Calculated properties

tetragonal ordered Mg$_{3}$Ga$_{0.5}$Al$_{0.5}$ (space group P4/mmm, #123) was studied in HSE06 (remark: doubtful: it includes the strain energy of another functional's geometry), where its ΔE$_{f}$ equals -0.04 eV atom⁻¹.

tetragonal Ba-Ag-Cu-Pb compound BaAgCuPb$_{2}$ (space group P4/nmm, #129) was studied in r2SCAN+rVV10+SOC, where its ΔE$_{f}$ equals -0.31 eV atom⁻¹.

Within SevenNet-l3i5 (machine-learned potential), monoclinic ordered Ta$_{0.25}$Nb$_{0.75}$N (space group P2$_{1}$/m, #11) is found to have a ΔE$_{f}$ of -0.94 eV atom⁻¹.

C6H8As2 (space group P21/c) was studied in rVV10, where its ΔE$_{f}$ equals 0.03 eV atom⁻¹.

ScZrRuIn (space group P4mm) was studied in AM05, where its ΔE$_{f}$ equals -0.52 eV atom⁻¹.

Mg2CrN3 (space group C2/c) was studied in SevenNet-l3i5 (machine-learned potential), where its ΔE$_{f}$ equals -0.73 eV atom⁻¹.

Within SevenNet-l3i5 (machine-learned potential), tetragonal Cr-Fe-Al compound CrFeAl (space group I4mm, #107) (remark: doubtful: it relaxed to a cell whose proportions differ from the given one's by over 8%) is found to have a ΔE$_{f}$ of -0.25 eV atom⁻¹.

monoclinic Ba$_{2}$Mg$_{6}$GaSi$_{2}$ (barium magnesium gallium silicide) (space group Cm, #8) was studied in SevenNet-l3i5 (machine-learned potential), where its ΔE$_{f}$ equals -0.21 eV atom⁻¹.

hexagonal Zr-Ag-In compound ZrAgIn (space group P-62m, #189) was studied in r²SCAN, where its ΔE$_{f}$ equals -0.22 eV atom⁻¹.

Within r²SCAN, orthorhombic Ti-Nb-Ni-Cu compound TiNbNi$_{2}$Cu (space group Ama2, #40) is found to have a ΔE$_{f}$ of -0.18 eV atom⁻¹.

Within r²SCAN, orthorhombic Zr-Rh-Pd-Co compound ZrRhPdCo (space group Pmmm, #47) is found to have a ΔE$_{f}$ of -0.58 eV atom⁻¹.

Within r²SCAN, hexagonal V-Ru compound VRu$_{7}$ (space group P-6m2, #187) is found to have a ΔE$_{f}$ of -0.08 eV atom⁻¹.